DFT (r2SCAN) gives Y impurity in niobium nitride [P6̄m2] (Δμ_i ≤ 0 and vacancy E_f ≥ 0 as the only bounds on the rich limits, no limits from other compounds) (remark: this method missed its lab check) an equilibrium activation energy Q for diffusion via Nb vacancies in the Nb-rich limit, measured from its lowest-energy site of 5.97 eV and an equilibrium E_a for Nb-vacancy-assisted diffusion from the ground-state site, N-rich of 3.31 eV.
BEEF-vdW on rev-vdW-DF2 geometries predicts that an ordered monolayer of the phosphonic acid C6H2F5O3P (R-PO(OH)2 → RPO3H* + ½ H2, R = pentafluorophenyl) on clean Au(111) (remark: this kind of calculation missed its lab check; without the herringbone reconstruction) has a most favourable monolayer density in terms of energy per molecule (of 2.75, 3.43 and 3.92) of 3.92 molecules/nm².
DFT (r2SCAN) gives a vacancy of Hf next to interstitial H in monoclinic HfO2 [P21/c] (net spin 1 μB at charge -2 and 0 μB at charge -3) (remark: one charge is never the lowest (negative U); from an extrapolated curve; such barriers missed their lab check, and real ones can be far lower) an E_b (Marcus), electron capture, q = -2 of 1.28 eV.
r²SCAN on HSE06 geometries gives La on Hf's site in HfSiO4 [I41/amd] (charge 0, spin 1/2, about C1 symmetry, nucleus: O with 1 Si at 1.59 Å, 1 Hf at 2.11 Å and 1 La at 2.45 Å, 2.41 Å from the atom with the most spin) (remark: the defect's images may have set the spin's place) an electric quadrupole interaction constant eQV_zz/h of O-17 of 3.53 MHz and a net spin within the atom's Voronoi cell of 0.105 electrons.
PBEsol on r²SCAN+rVV10 geometries predicts that a (111) superlattice of perovskite BaTiO3 and BaSnO3 (3 and 1 cation planes in turn, stress-free, space group C2, pseudocubic axes a ≤ b ≤ c) (remark: not checked against measurements) has a mean Z*_aa(Ba) of 2.77 e, an average Born dynamical charge of Ba along b of 2.79 e, an avg. Ba Born effective charge (BEC, cc component) of 2.79 e, a mean Z*_aa(Ti) of 6.67 e, an average Born dynamical charge of Ti along b of 6.33 e and an avg. Ti Born effective charge (BEC, cc component) of 6.33 e.
DFT (PBEsol) gives the band of the O-H stretch of weakly hydrogen-bonded OH bonded to Si (the higher in wavenumber of 2 such; 4 modes per cell) on SiO₂(101) (α-cristobalite, 4.9 single silanols/nm²) (cell area 1.6 nm²) (remark: not checked against measurements) an infrared intensity I_⊥ (per cell, field perpendicular to the surface plane) of 4.5 km/mol.
DD-r²SCAN gives the point defect B(N) in boron nitride [F4̄3m] (overall spin moment 2 μB when the defect charge is 0, 1 μB when it is -1) (remark: the spin is unsure; such values missed their lab check) an E_em for electron capture at q = 0 (vertical, if radiative) of 2.89 eV, a vertical electron photoionization energy of the defect in charge state -1 of 4.52 eV, a classical (Franck-Condon) emission energy for radiative hole capture at charge -1 of 2.16 eV and a vertical optical transition energy for hole ionization at q = 0 of 3.79 eV.
RPBE on rescaled r²SCAN geometries predicts that an extra H atom in amorphous Ta75Si25 (mean over cells, most stable site half filled in equilibrium with ideal H2 gas) (remark: the same calculation in r2SCAN missed its lab check on diffusion barriers; a learned potential made the glass) has a common logarithm of the gas pressure p (bar) at 25 °C of -2.1, a common logarithm of the gas pressure p (bar) at 100 °C of -0.3 and a common logarithm of the gas pressure p (bar) at 400 °C of 3.0.
hybrid DFT (HSE06) predicts that interstitial O near the a-HfO₂/a-InGa₃Zn₂O₈ interface (d = 0.7 Å into a-HfO₂ from interface 1, configuration 1 O at q = +2 and 2 Hf + 2 Zn at q = -2, E_F − E_V(a-InGa₃Zn₂O₈) = 0, O₂-molecule chemical potential) (remark: one site in one model; its depth differs with its charge; not checked against measurements) has a ΔH_f (q = +1) of -0.67 eV.
HISS gives the point defect F(S) in 2H-molybdenum disulfide [P6₃/mmc] (overall spin moment 0 μB when the defect charge is +1, 1 μB when it is 0) (remark: such values missed their lab check) a reorganisation energy λ for q = +1, starting at the q = 0 equilibrium geometry of 0.43 eV, a Huang–Rhys factor in charge state +1, starting from the geometry of charge state 0 of 13, an effective harmonic phonon energy of the q = +1 potential energy curve in the +1/0 configuration coordinate diagram of 32 meV, a reorganisation energy λ for q = 0, starting at the q = +1 equilibrium geometry of 0.30 eV, a Huang–Rhys factor in charge state 0, starting from the geometry of charge state +1 of 13 and an effective harmonic phonon energy of the q = 0 potential energy curve in the +1/0 configuration coordinate diagram of 22 meV.
transition-state theory on PBEsol predicts that Ta/Mo(100) (single adatom) (remark: the same calculation in r2SCAN+rVV10 missed its lab check on barriers; the search for paths was incomplete; the prefactor is assumed, and may be tenfold off) has a site-exchange rate per path with a top-layer atom, 25 °C of 3.3e-14 s⁻¹, a site-exchange rate per path with a top-layer atom, 100 °C of 5.4e-09 s⁻¹, a site-exchange rate per path with a top-layer atom, 250 °C of 0.0047 s⁻¹ and a site-exchange rate per path with a top-layer atom, 400 °C of 9.1 s⁻¹.
r²SCAN on r²SCAN+rVV10 geometries predicts that a free-standing (111) slab of cubic (Fm-3m) ZrO₂ with 5 cation layers (with 1 adsorbed HF per face in a 45 Å² surface unit cell) (remark: not checked against measurements; the film left that phase as it relaxed, and what it became depends on the search; sensitive to the arrangement of H) has a magnitude of the vacuum potential step across the slab of 0.00 eV.
HSE06 on r²SCAN geometries gives an O atom (bonded to 4 Zn; 3.65 Å from the defect) at an O vacancy (charge +2; the missing O was bonded to 4 Zn; nearest metals Zn at 1.9 Å, Zn at 2.1 Å, Zn at 2.4 Å, Zn at 3.0 Å and Zn at 3.3 Å) in amorphous Ga-Zn-O with Ga:Zn = 1:2 (remark: such values missed their lab check; a learned potential made the glass) a ¹⁷O NMR quadrupolar coupling parameter C_Q of 1.92 MHz.
DFT (r2SCAN) gives V_O near the a-La₂O₃/a-SiO₂ interface (0.3 Å from interface 1 in a-SiO₂, coordinated by 2 La and 1 Si, E_F at the a-La₂O₃ VBM, chemical potential referenced to O₂ molecules) (remark: one site in one model; not checked against measurements) a ΔH_f (q = +1) of 4.30 eV and a ΔH_f (q = 0) of 5.90 eV.
BEEF-vdW on rev-vdW-DF2 geometries gives an ordered monolayer of the phosphonic acid C12H27O3P (R-PO(OH)2 → RPO3H* + H*, R = dodecyl, H* on a surface anion) on bare tetragonal SrTiO3(001), TiO2-ended (molecular coverage 3.3 nm⁻², 1 per periodic cell) (remark: not checked against measurements) a SAM formation energy per molecule vs the unfunctionalized surface and gas-phase precursor (negative if exothermic) of -3.46 eV.
HSE06 on r²SCAN geometries predicts that a Zn atom (bonded to 4 O at 1.91 to 2.11 Å) in amorphous Ga-Zn-O with Ga:Zn = 1:1 (no defects, quench #5) (remark: such values missed their lab check; a learned potential made the glass) has a nuclear quadrupole coupling constant C_Q of ⁶⁷Zn of 33.5 MHz.